{"formula": "TeSe4", "sg": "Cc, monoclinic", "xc": "r2SCAN+rVV10", "work function difference ΔΦ between the two faces of the monolayer [eV]": 0.04, "monolayer thickness excluding van der Waals radii [angstrom]": 3.80, "d_interlayer (bulk) [angstrom]": 6.56, "minimum interatomic separation between neighbouring layers [angstrom]": 3.30}
{"formula": "HfZrSeS5", "sg": "Pm", "xc": "r2SCAN+rVV10", "work function difference ΔΦ between the two faces of the monolayer [eV]": 0.23, "monolayer thickness excluding van der Waals radii [angstrom]": 6.11, "single-layer strain on separation from the parent crystal [%]": 0.0, "d_interlayer (bulk) [angstrom]": 9.13, "minimum interatomic separation between neighbouring layers [angstrom]": 3.66}
{"formula": "MnInGaS4", "sg": "R3m, rhombohedral", "xc": "r2SCAN+rVV10", "work function difference ΔΦ between the two faces of the monolayer [eV]": 2.32, "monolayer thickness excluding van der Waals radii [angstrom]": 9.17, "d_interlayer (bulk) [angstrom]": 12.07, "minimum interatomic separation between neighbouring layers [angstrom]": 3.60}
{"formula": "Ta2VSe2S4", "sg": "Cm, monoclinic", "xc": "r2SCAN+rVV10", "work function difference ΔΦ between the two faces of the monolayer [eV]": 0.18, "monolayer thickness excluding van der Waals radii [angstrom]": 3.23, "single-layer strain on separation from the parent crystal [%]": 0.0, "d_interlayer (bulk) [angstrom]": 6.28, "minimum interatomic separation between neighbouring layers [angstrom]": 3.61}
{"formula": "GeTe", "sg": "R-3m", "xc": "r2SCAN+rVV10", "work function difference ΔΦ between the two faces of the monolayer [eV]": 0.06, "monolayer thickness excluding van der Waals radii [angstrom]": 1.55, "single-layer strain on separation from the parent crystal [%]": -3.1, "d_interlayer (bulk) [angstrom]": 4.08, "minimum interatomic separation between neighbouring layers [angstrom]": 2.95}
{"formula": "AsP", "sg": "R-3m, rhombohedral", "xc": "r2SCAN+rVV10", "work function difference ΔΦ between the two faces of the monolayer [eV]": 0.47, "monolayer thickness excluding van der Waals radii [angstrom]": 1.30, "single-layer strain on separation from the parent crystal [%]": -3.2, "d_interlayer (bulk) [angstrom]": 3.77, "minimum interatomic separation between neighbouring layers [angstrom]": 2.76}
{"formula": "TlSrSCl", "sg": "R3m", "xc": "r2SCAN+rVV10", "work function difference ΔΦ between the two faces of the monolayer [eV]": 1.75, "monolayer thickness excluding van der Waals radii [angstrom]": 4.88, "single-layer strain on separation from the parent crystal [%]": -0.3, "d_interlayer (bulk) [angstrom]": 7.74, "minimum interatomic separation between neighbouring layers [angstrom]": 3.68}
{"formula": "Sc3BrCl7", "sg": "Cm, monoclinic", "xc": "r2SCAN+rVV10", "work function difference ΔΦ between the two faces of the monolayer [eV]": 0.08, "monolayer total magnetic moment [μB per formula unit]": 1, "monolayer thickness excluding van der Waals radii [angstrom]": 3.20, "d_interlayer (bulk) [angstrom]": 5.95, "minimum interatomic separation between neighbouring layers [angstrom]": 3.59}
{"formula": "ordered MoTe1.5Se0.5", "sg": "Pm, monoclinic", "xc": "r2SCAN+rVV10", "work function difference ΔΦ between the two faces of the monolayer [eV]": 0.42, "monolayer thickness excluding van der Waals radii [angstrom]": 3.90, "single-layer strain on separation from the parent crystal [%]": -0.3, "d_interlayer (bulk) [angstrom]": 7.03, "minimum interatomic separation between neighbouring layers [angstrom]": 3.76}
{"formula": "Pu3TeBr7", "sg": "P3m1, trigonal", "xc": "r2SCAN+rVV10", "work function difference ΔΦ between the two faces of the monolayer [eV]": 0.38, "monolayer total magnetic moment [μB per formula unit]": 15, "monolayer thickness excluding van der Waals radii [angstrom]": 3.48, "single-layer strain on separation from the parent crystal [%]": 0.5, "d_interlayer (bulk) [angstrom]": 6.41, "minimum interatomic separation between neighbouring layers [angstrom]": 3.93}
{"formula": "TiSeS", "sg": "P6_3mc, hexagonal", "xc": "r2SCAN+rVV10", "work function difference ΔΦ between the two faces of the monolayer [eV]": 0.02, "monolayer thickness excluding van der Waals radii [angstrom]": 2.92, "single-layer strain on separation from the parent crystal [%]": 0.0, "d_interlayer (bulk) [angstrom]": 6.07, "minimum interatomic separation between neighbouring layers [angstrom]": 3.73}